Calculated properties

Within DD-PBE0 on HSE06 geometries, Sc on Hf's site next to interstitial Cu in monoclinic HfO2 (P21/c) (charge -1, spin 1/2, about C1 symmetry, nucleus: Hf with 7 O at 2.03 to 2.28 Å, 4.35 Å from the atom with the most spin) (remark: hardly checked against measurements for such a metal; this charge is never the stable one; the orbital term is left out, and may be large; the isotropic part lacks core polarization) is found to have an isotropic ¹⁷⁷Hf hyperfine coupling a of 42.7 MHz and an axial ¹⁷⁷Hf hyperfine coupling b (A∥ = a + 2b) of 1.21 MHz.